Calculated properties

At the DFT (r2SCAN) level, the (010) face of Tl5LaTe4 (C2/m, No. 12) (9.2 Å thick film) shows a nearest-neighbor distance averaged over all atoms of 3.157 Å, a separation of the film's two opposite outermost atomic planes of 8.048 Å and a closest atom–atom distance of 3.009 Å. At the hybrid DFT (HSE06) level, the (11-20) surface of CdZn3Se2Te2 (R3m) (4.2 Å film) shows a nearest-neighbor distance averaged over all atoms of 2.487 Å, a separation of the film's two opposite outermost atomic planes of 2.727 Å and a closest atom–atom distance of 2.386 Å. According to DFT (r2SCAN), the (010) face of Ba6O5F (C2/m, No. 12) (11.6 Å thick film) has a nearest-neighbor distance averaged over all atoms of 2.541 Å, a separation of the film's two opposite outermost atomic planes of 10.26 Å and a closest atom–atom distance of 2.449 Å. At the DFT-PBEsol level, a (101)-oriented film of PdPt4Fe (≈11 Å thick, Pt → Au substitution at the outermost Pt sites) shows a nearest-neighbor distance averaged over all atoms of 2.646 Å, a thickness excluding van der Waals radii of 9.795 Å and a d_NN between a substituted site and the rest of the film of 2.689 Å. At the hybrid DFT (HSE06) level, the (100) face of ZnBeGe2As4 (I-4, No. 82) (8.3 Å thick film) shows a nearest-neighbor distance averaged over all atoms of 2.352 Å, a separation of the film's two opposite outermost atomic planes of 8.576 Å and a closest atom–atom distance of 2.219 Å. According to DFT-PBEsol, the (001) surface of rock-salt SnSe (Fm-3m) (14.9 Å film) has a nearest-neighbor distance averaged over all atoms of 2.840 Å, a separation of the film's two opposite outermost atomic planes of 11.73 Å and a closest atom–atom distance of 2.798 Å. According to DFT (r2SCAN), the (001) face of SnTi2 (Cmcm, No. 63) (8.9 Å thick film) has a nearest-neighbor distance averaged over all atoms of 2.819 Å, a separation of the film's two opposite outermost atomic planes of 6.891 Å and a closest atom–atom distance of 2.780 Å. At the hybrid DFT (HSE06) level, the (010) surface of Pb3CdSnTe5 (Cm) (4.5 Å film) shows a nearest-neighbor distance averaged over all atoms of 2.947 Å, a separation of the film's two opposite outermost atomic planes of 2.594 Å and a closest atom–atom distance of 2.907 Å. At the hybrid DFT (HSE06) level, the (110) face of ordered CdSe0.5Te0.5 (I-42d, No. 122) (6.7 Å thick film) shows a nearest-neighbor distance averaged over all atoms of 2.653 Å, a separation of the film's two opposite outermost atomic planes of 5.050 Å and a closest atom–atom distance of 2.586 Å. According to DFT (r2SCAN), the (001) surface of TaRu2 (I41/amd) (6.0 Å film) has a nearest-neighbor distance averaged over all atoms of 2.670 Å, a separation of the film's two opposite outermost atomic planes of 3.928 Å and a closest atom–atom distance of 2.641 Å. At the DFT (r2SCAN) level, the (10-10) face of Ga3ZnY3Ge2 (P-62m, No. 189) (6.1 Å thick film) shows a nearest-neighbor distance averaged over all atoms of 2.688 Å, a separation of the film's two opposite outermost atomic planes of 4.755 Å and a closest atom–atom distance of 2.597 Å. At the DFT (r2SCAN) level, the (11-20) face of Zn2Ag2MgSr (P-3m1, No. 164) (9.0 Å thick film) shows a nearest-neighbor distance averaged over all atoms of 2.781 Å, a separation of the film's two opposite outermost atomic planes of 6.765 Å and a closest atom–atom distance of 2.596 Å.